First-principles data

1. double perovskite Ca2NaIO6: DFT (r2SCAN) vibrational free energy at 50 K 66 meV per atom, vibrational free energy at 100 K 65 meV per atom, vibrational free energy at 200 K 56 meV per atom, vibrational free energy at 298 K 40 meV per atom, vibrational free energy at 600 K -47 meV per atom, vibrational free energy at 1000 K -216 meV per atom
2. ZnTe in P63mc: r²SCAN+rVV10 vibrational free energy at 50 K 23 meV per atom, vibrational free energy at 100 K 16 meV per atom, vibrational free energy at 200 K -9 meV per atom, vibrational free energy at 298 K -46 meV per atom, vibrational free energy at 600 K -204 meV per atom, vibrational free energy at 1000 K -473 meV per atom
3. Ni2P in P-62m: DFT (r2SCAN) vibrational free energy at 50 K 41 meV per atom, vibrational free energy at 100 K 38 meV per atom, vibrational free energy at 200 K 23 meV per atom, vibrational free energy at 298 K -1 meV per atom, vibrational free energy at 600 K -117 meV per atom, vibrational free energy at 1000 K -330 meV per atom
4. MnZn2Se3 in Cc: DFT (r2SCAN) vibrational free energy at 50 K 27 meV per atom, vibrational free energy at 100 K 23 meV per atom, vibrational free energy at 200 K 1 meV per atom, vibrational free energy at 298 K -32 meV per atom, vibrational free energy at 600 K -176 meV per atom, vibrational free energy at 1000 K -426 meV per atom
5. Zn2OS in I-42d: DFT (r2SCAN) vibrational free energy at 50 K 48 meV per atom, vibrational free energy at 100 K 46 meV per atom, vibrational free energy at 200 K 32 meV per atom, vibrational free energy at 298 K 10 meV per atom, vibrational free energy at 600 K -98 meV per atom, vibrational free energy at 1000 K -298 meV per atom
6. HfTeO5 in C2/c: DFT (r2SCAN) vibrational free energy at 50 K 73 meV per atom, vibrational free energy at 100 K 72 meV per atom, vibrational free energy at 200 K 64 meV per atom, vibrational free energy at 298 K 48 meV per atom, vibrational free energy at 600 K -33 meV per atom, vibrational free energy at 1000 K -196 meV per atom
7. AgRu2P4O14 in P-1: DFT (r2SCAN) vibrational free energy at 50 K 91 meV per atom, vibrational free energy at 100 K 89 meV per atom, vibrational free energy at 200 K 81 meV per atom, vibrational free energy at 298 K 66 meV per atom, vibrational free energy at 600 K -9 meV per atom, vibrational free energy at 1000 K -161 meV per atom
8. Ti3Cu2O8 in C2/m: DFT (r2SCAN) vibrational free energy at 50 K 68 meV per atom, vibrational free energy at 100 K 67 meV per atom, vibrational free energy at 200 K 59 meV per atom, vibrational free energy at 298 K 43 meV per atom, vibrational free energy at 600 K -40 meV per atom, vibrational free energy at 1000 K -204 meV per atom